Task: estimate the HSE06+SOC result for holes in GeRuSe (Pmn21).
Answer: Seebeck coefficient S at T = 600 K and doping concentration 1e+18 cm⁻³ 746 uV/K, Seebeck coefficient S at T = 600 K and doping concentration 1e+19 cm⁻³ 548 uV/K, Seebeck coefficient S at T = 600 K and doping concentration 1e+20 cm⁻³ 354 uV/K and Seebeck coefficient S at T = 600 K and doping concentration 1e+21 cm⁻³ 182 uV/K

Task: estimate the r2SCAN+SOC result for conduction electrons in orthorhombic YBa4SbO8 (No. 65).
Answer: Seebeck coefficient S at T = 600 K and doping concentration 1e+18 cm⁻³ -512 uV/K, Seebeck coefficient S at T = 600 K and doping concentration 1e+19 cm⁻³ -316 uV/K and Seebeck coefficient S at T = 600 K and doping concentration 1e+20 cm⁻³ -138 uV/K

Task: estimate the r2SCAN+SOC result for holes in Sr6SnO8 (Fm-3m).
Answer: Seebeck coefficient S at T = 600 K and doping concentration 1e+18 cm⁻³ 793 uV/K, Seebeck coefficient S at T = 600 K and doping concentration 1e+19 cm⁻³ 595 uV/K, Seebeck coefficient S at T = 600 K and doping concentration 1e+20 cm⁻³ 397 uV/K and Seebeck coefficient S at T = 600 K and doping concentration 1e+21 cm⁻³ 202 uV/K

Q: What does HSE06+SOC give for p-type transport in cubic Rh4InLiO8 (No. 216)?
A: The Seebeck coefficient S at T = 600 K and doping concentration 1e+18 cm⁻³ is 851 uV/K, the Seebeck coefficient S at T = 600 K and doping concentration 1e+19 cm⁻³ is 652 uV/K, the Seebeck coefficient S at T = 600 K and doping concentration 1e+20 cm⁻³ is 454 uV/K and the Seebeck coefficient S at T = 600 K and doping concentration 1e+21 cm⁻³ is 259 uV/K.

Q: What does r2SCAN+SOC give for conduction electrons in orthorhombic CoHfP (No. 62) (remark: The undoped crystal's own electrons and holes change the coefficient by 10 μV/K or more up to 10²⁰ per cm³ at 300 K, up to 10²¹ at 600 K and up to 10²¹ at 900 K, and the second set's often at heavier doping and lower temperature too. Those values hang on the overlap, and on giving electrons and holes the same relaxation time. r2SCAN can close a real gap. HSE06 gives these bands no gap)?
A: The Seebeck coefficient S at T = 600 K and doping concentration 1e+18 cm⁻³ is -34 uV/K, the Seebeck coefficient S at T = 600 K and doping concentration 1e+19 cm⁻³ is -35 uV/K, the Seebeck coefficient S at T = 600 K and doping concentration 1e+20 cm⁻³ is -42 uV/K and the Seebeck coefficient S at T = 600 K and doping concentration 1e+21 cm⁻³ is -59 uV/K.

Task: estimate the HSE06+SOC result for electrons in SrZn(SeO4)2 (R-3).
Answer: Seebeck coefficient S at T = 600 K and doping concentration 1e+18 cm⁻³ -481 uV/K, Seebeck coefficient S at T = 600 K and doping concentration 1e+19 cm⁻³ -286 uV/K and Seebeck coefficient S at T = 600 K and doping concentration 1e+20 cm⁻³ -116 uV/K

Q: What does r2SCAN+SOC give for conduction electrons in wurtzite InSb (remark: The undoped crystal's own electrons and holes change the coefficient by 10 μV/K or more up to 10¹⁸ per cm³ at 600 K and up to 10¹⁹ at 900 K, and the second set's often at heavier doping and lower temperature too. Those values hang on the gap, and on giving electrons and holes the same relaxation time. r2SCAN can close a real gap. HSE06 gives these bands a gap of 0.12 eV)?
A: The Seebeck coefficient S at T = 600 K and doping concentration 1e+18 cm⁻³ is -96 uV/K and the Seebeck coefficient S at T = 600 K and doping concentration 1e+19 cm⁻³ is -102 uV/K.

Task: estimate the HSE06+SOC result for holes in CuIn4SbS8 (R3m).
Answer: Seebeck coefficient S at T = 600 K and doping concentration 1e+18 cm⁻³ -112 uV/K, Seebeck coefficient S at T = 600 K and doping concentration 1e+19 cm⁻³ 360 uV/K, Seebeck coefficient S at T = 600 K and doping concentration 1e+20 cm⁻³ 309 uV/K and Seebeck coefficient S at T = 600 K and doping concentration 1e+21 cm⁻³ 106 uV/K

Task: estimate the r2SCAN+SOC result for p-type transport in orthorhombic Ga5Ca3 (No. 63) (remark: The undoped crystal's own electrons and holes change the coefficient by 10 μV/K or more up to 10²¹ per cm³ at 300 K, up to 10²¹ at 600 K and up to 10²¹ at 900 K, and the second set's often at heavier doping and lower temperature too. Those values hang on the overlap, and on giving electrons and holes the same relaxation time. r2SCAN can close a real gap. HSE06 gives these bands no gap).
Answer: Seebeck coefficient S at T = 600 K and doping concentration 1e+18 cm⁻³ 12 uV/K, Seebeck coefficient S at T = 600 K and doping concentration 1e+19 cm⁻³ 12 uV/K, Seebeck coefficient S at T = 600 K and doping concentration 1e+20 cm⁻³ 12 uV/K and Seebeck coefficient S at T = 600 K and doping concentration 1e+21 cm⁻³ 10 uV/K

Q: What does HSE06+SOC give for holes in ZrGeO4 (I41/a)?
A: The Seebeck coefficient S at T = 600 K and doping concentration 1e+18 cm⁻³ is 836 uV/K, the Seebeck coefficient S at T = 600 K and doping concentration 1e+19 cm⁻³ is 638 uV/K, the Seebeck coefficient S at T = 600 K and doping concentration 1e+20 cm⁻³ is 440 uV/K and the Seebeck coefficient S at T = 600 K and doping concentration 1e+21 cm⁻³ is 245 uV/K.

Q: What does HSE06+SOC give for p-type transport in rhombohedral HfSc2MgS6 (No. 146)?
A: The Seebeck coefficient S at T = 600 K and doping concentration 1e+18 cm⁻³ is 602 uV/K, the Seebeck coefficient S at T = 600 K and doping concentration 1e+19 cm⁻³ is 406 uV/K, the Seebeck coefficient S at T = 600 K and doping concentration 1e+20 cm⁻³ is 228 uV/K and the Seebeck coefficient S at T = 600 K and doping concentration 1e+21 cm⁻³ is 105 uV/K.

Task: estimate the r2SCAN+SOC result for electrons in Ba2ZrTiO6 (Fm-3m).
Answer: Seebeck coefficient S at T = 600 K and doping concentration 1e+18 cm⁻³ -720 uV/K, Seebeck coefficient S at T = 600 K and doping concentration 1e+19 cm⁻³ -522 uV/K, Seebeck coefficient S at T = 600 K and doping concentration 1e+20 cm⁻³ -326 uV/K and Seebeck coefficient S at T = 600 K and doping concentration 1e+21 cm⁻³ -144 uV/K

Task: estimate the HSE06+SOC result for electrons in K(HF)(H2PO4) (P21/c).
Answer: Seebeck coefficient S at T = 600 K and doping concentration 1e+18 cm⁻³ -501 uV/K, Seebeck coefficient S at T = 600 K and doping concentration 1e+19 cm⁻³ -305 uV/K and Seebeck coefficient S at T = 600 K and doping concentration 1e+20 cm⁻³ -129 uV/K

Q: What does r2SCAN+SOC give for p-type transport in tetragonal InAgTe2 (No. 115) (remark: The undoped crystal's own electrons and holes change the coefficient by 10 μV/K or more up to 10¹⁸ per cm³ at 300 K, up to 10¹⁹ at 600 K and up to 10²⁰ at 900 K, and the second set's often at heavier doping and lower temperature too. Those values, of which some even have their sign reversed, hang on the gap, and on giving electrons and holes the same relaxation time. r2SCAN usually makes a gap too narrow. HSE06 gives these bands a gap of 0.45 eV)?
A: The Seebeck coefficient S at T = 600 K and doping concentration 1e+18 cm⁻³ is -67 uV/K, the Seebeck coefficient S at T = 600 K and doping concentration 1e+19 cm⁻³ is 243 uV/K, the Seebeck coefficient S at T = 600 K and doping concentration 1e+20 cm⁻³ is 174 uV/K and the Seebeck coefficient S at T = 600 K and doping concentration 1e+21 cm⁻³ is 74 uV/K.

Task: estimate the HSE06+SOC result for electrons in Li6MoN4 (P42/nmc).
Answer: Seebeck coefficient S at T = 600 K and doping concentration 1e+18 cm⁻³ -720 uV/K, Seebeck coefficient S at T = 600 K and doping concentration 1e+19 cm⁻³ -522 uV/K, Seebeck coefficient S at T = 600 K and doping concentration 1e+20 cm⁻³ -326 uV/K and Seebeck coefficient S at T = 600 K and doping concentration 1e+21 cm⁻³ -148 uV/K

Q: What does HSE06+SOC give for p-type transport in orthorhombic Ge4TeSe3 (No. 31)?
A: The Seebeck coefficient S at T = 600 K and doping concentration 1e+18 cm⁻³ is 602 uV/K, the Seebeck coefficient S at T = 600 K and doping concentration 1e+19 cm⁻³ is 406 uV/K, the Seebeck coefficient S at T = 600 K and doping concentration 1e+20 cm⁻³ is 225 uV/K and the Seebeck coefficient S at T = 600 K and doping concentration 1e+21 cm⁻³ is 89 uV/K.

Task: estimate the r2SCAN+SOC result for p-type transport in orthorhombic GaYBa2Te5 (No. 36) (remark: The undoped crystal's own electrons and holes change the coefficient by 10 μV/K or more up to 10¹⁸ per cm³ at 600 K and up to 10¹⁹ at 900 K, and the second set's often at heavier doping and lower temperature too. Those values, of which some even have their sign reversed, hang on the gap, and on giving electrons and holes the same relaxation time. r2SCAN usually makes a gap too narrow. HSE06 gives these bands a gap of 0.82 eV).
Answer: Seebeck coefficient S at T = 600 K and doping concentration 1e+18 cm⁻³ 424 uV/K, Seebeck coefficient S at T = 600 K and doping concentration 1e+19 cm⁻³ 347 uV/K, Seebeck coefficient S at T = 600 K and doping concentration 1e+20 cm⁻³ 176 uV/K and Seebeck coefficient S at T = 600 K and doping concentration 1e+21 cm⁻³ 48 uV/K

Task: estimate the r2SCAN+SOC result for electrons in Tl2HgSiSe4 (I-42m) (remark: The undoped crystal's own electrons and holes change the coefficient by 10 μV/K or more up to 10¹⁸ per cm³ at 900 K, and the second set's often at heavier doping and lower temperature too. Those values hang on the gap, and on giving electrons and holes the same relaxation time. r2SCAN usually makes a gap too narrow. HSE06 gives these bands a gap of 1.10 eV).
Answer: Seebeck coefficient S at T = 600 K and doping concentration 1e+18 cm⁻³ -537 uV/K, Seebeck coefficient S at T = 600 K and doping concentration 1e+19 cm⁻³ -341 uV/K, Seebeck coefficient S at T = 600 K and doping concentration 1e+20 cm⁻³ -166 uV/K and Seebeck coefficient S at T = 600 K and doping concentration 1e+21 cm⁻³ -45 uV/K

Task: estimate the r2SCAN+SOC result for holes in Tb2MgGe2 (P4/mbm) (remark: The undoped crystal's own electrons and holes change the coefficient by 10 μV/K or more up to 10²¹ per cm³ at 300 K, up to 10²¹ at 600 K and up to 10²¹ at 900 K, and the second set's often at heavier doping and lower temperature too. Those values hang on the overlap, and on giving electrons and holes the same relaxation time. r2SCAN can close a real gap. In the DFT code and without spin-orbit coupling, HSE06 gives these bands no gap).
Answer: Seebeck coefficient S at T = 600 K and doping concentration 1e+18 cm⁻³ 4 uV/K, Seebeck coefficient S at T = 600 K and doping concentration 1e+19 cm⁻³ 4 uV/K, Seebeck coefficient S at T = 600 K and doping concentration 1e+20 cm⁻³ 4 uV/K and Seebeck coefficient S at T = 600 K and doping concentration 1e+21 cm⁻³ 3 uV/K

Q: What does r2SCAN+SOC give for conduction electrons in monoclinic GaIn2BiS6 (No. 11)?
A: The Seebeck coefficient S at T = 600 K and doping concentration 1e+18 cm⁻³ is -604 uV/K, the Seebeck coefficient S at T = 600 K and doping concentration 1e+19 cm⁻³ is -407 uV/K, the Seebeck coefficient S at T = 600 K and doping concentration 1e+20 cm⁻³ is -216 uV/K and the Seebeck coefficient S at T = 600 K and doping concentration 1e+21 cm⁻³ is -80 uV/K.

Q: What does r2SCAN+SOC give for conduction electrons in tetragonal Ti2SrBa2O7 (No. 139)?
A: The Seebeck coefficient S at T = 600 K and doping concentration 1e+18 cm⁻³ is -605 uV/K, the Seebeck coefficient S at T = 600 K and doping concentration 1e+19 cm⁻³ is -407 uV/K, the Seebeck coefficient S at T = 600 K and doping concentration 1e+20 cm⁻³ is -215 uV/K and the Seebeck coefficient S at T = 600 K and doping concentration 1e+21 cm⁻³ is -55 uV/K.

Q: What does r2SCAN+SOC give for holes in LaYCu2O2S2 (P4mm)?
A: The Seebeck coefficient S at T = 600 K and doping concentration 1e+18 cm⁻³ is 704 uV/K, the Seebeck coefficient S at T = 600 K and doping concentration 1e+19 cm⁻³ is 506 uV/K, the Seebeck coefficient S at T = 600 K and doping concentration 1e+20 cm⁻³ is 310 uV/K and the Seebeck coefficient S at T = 600 K and doping concentration 1e+21 cm⁻³ is 131 uV/K.

Task: estimate the HSE06+SOC result for conduction electrons in monoclinic Ga2Ag2SeS3 (No. 5).
Answer: Seebeck coefficient S at T = 600 K and doping concentration 1e+18 cm⁻³ -362 uV/K, Seebeck coefficient S at T = 600 K and doping concentration 1e+19 cm⁻³ -178 uV/K and Seebeck coefficient S at T = 600 K and doping concentration 1e+20 cm⁻³ -55 uV/K

Q: What does HSE06+SOC give for conduction electrons in monoclinic Sn2Ba4O (No. 11)?
A: The Seebeck coefficient S at T = 600 K and doping concentration 1e+18 cm⁻³ is -25 uV/K, the Seebeck coefficient S at T = 600 K and doping concentration 1e+19 cm⁻³ is -30 uV/K, the Seebeck coefficient S at T = 600 K and doping concentration 1e+20 cm⁻³ is -76 uV/K and the Seebeck coefficient S at T = 600 K and doping concentration 1e+21 cm⁻³ is -59 uV/K.

Task: estimate the HSE06+SOC result for conduction electrons in monoclinic C2H6N4NaO4P (No. 15).
Answer: Seebeck coefficient S at T = 600 K and doping concentration 1e+18 cm⁻³ -659 uV/K, Seebeck coefficient S at T = 600 K and doping concentration 1e+19 cm⁻³ -461 uV/K, Seebeck coefficient S at T = 600 K and doping concentration 1e+20 cm⁻³ -265 uV/K and Seebeck coefficient S at T = 600 K and doping concentration 1e+21 cm⁻³ -87 uV/K

Q: What does HSE06+SOC give for p-type transport in monoclinic Al2GaCu3Se6 (No. 5)?
A: The Seebeck coefficient S at T = 600 K and doping concentration 1e+18 cm⁻³ is 620 uV/K, the Seebeck coefficient S at T = 600 K and doping concentration 1e+19 cm⁻³ is 423 uV/K, the Seebeck coefficient S at T = 600 K and doping concentration 1e+20 cm⁻³ is 242 uV/K and the Seebeck coefficient S at T = 600 K and doping concentration 1e+21 cm⁻³ is 106 uV/K.

Q: What does r2SCAN+SOC give for p-type transport in orthorhombic CaB5O7F3 (No. 36)?
A: The Seebeck coefficient S at T = 600 K and doping concentration 1e+18 cm⁻³ is 767 uV/K, the Seebeck coefficient S at T = 600 K and doping concentration 1e+19 cm⁻³ is 569 uV/K, the Seebeck coefficient S at T = 600 K and doping concentration 1e+20 cm⁻³ is 372 uV/K and the Seebeck coefficient S at T = 600 K and doping concentration 1e+21 cm⁻³ is 181 uV/K.

Q: What does HSE06+SOC give for conduction electrons in kyawthuite (BiSbO4)?
A: The Seebeck coefficient S at T = 600 K and doping concentration 1e+18 cm⁻³ is -596 uV/K, the Seebeck coefficient S at T = 600 K and doping concentration 1e+19 cm⁻³ is -398 uV/K, the Seebeck coefficient S at T = 600 K and doping concentration 1e+20 cm⁻³ is -205 uV/K and the Seebeck coefficient S at T = 600 K and doping concentration 1e+21 cm⁻³ is -58 uV/K.

Q: What does r2SCAN+SOC give for holes in TiFeCoAl (F-43m) (remark: The undoped crystal's own electrons and holes change the coefficient by 10 μV/K or more up to 10¹⁹ per cm³ at 600 K and up to 10²⁰ at 900 K, and the second set's often at heavier doping and lower temperature too. Those values hang on the gap, and on giving electrons and holes the same relaxation time. HSE06 gives these bands a gap of 1.43 eV)?
A: The Seebeck coefficient S at T = 600 K and doping concentration 1e+18 cm⁻³ is 92 uV/K, the Seebeck coefficient S at T = 600 K and doping concentration 1e+19 cm⁻³ is 286 uV/K, the Seebeck coefficient S at T = 600 K and doping concentration 1e+20 cm⁻³ is 225 uV/K and the Seebeck coefficient S at T = 600 K and doping concentration 1e+21 cm⁻³ is 85 uV/K.

Q: What does HSE06+SOC give for electrons in ZrSe3 (P21/m)?
A: The Seebeck coefficient S at T = 600 K and doping concentration 1e+18 cm⁻³ is -628 uV/K, the Seebeck coefficient S at T = 600 K and doping concentration 1e+19 cm⁻³ is -430 uV/K, the Seebeck coefficient S at T = 600 K and doping concentration 1e+20 cm⁻³ is -237 uV/K and the Seebeck coefficient S at T = 600 K and doping concentration 1e+21 cm⁻³ is -88 uV/K.

Task: estimate the r2SCAN+SOC result for electrons in CsNdO2 (P63/mmc).
Answer: Seebeck coefficient S at T = 600 K and doping concentration 1e+18 cm⁻³ -611 uV/K, Seebeck coefficient S at T = 600 K and doping concentration 1e+19 cm⁻³ -414 uV/K, Seebeck coefficient S at T = 600 K and doping concentration 1e+20 cm⁻³ -223 uV/K and Seebeck coefficient S at T = 600 K and doping concentration 1e+21 cm⁻³ -70 uV/K

Q: What does r2SCAN+SOC give for holes in tetragonal SiS2 (I-42d)?
A: The Seebeck coefficient S at T = 600 K and doping concentration 1e+18 cm⁻³ is 754 uV/K, the Seebeck coefficient S at T = 600 K and doping concentration 1e+19 cm⁻³ is 556 uV/K, the Seebeck coefficient S at T = 600 K and doping concentration 1e+20 cm⁻³ is 360 uV/K and the Seebeck coefficient S at T = 600 K and doping concentration 1e+21 cm⁻³ is 181 uV/K.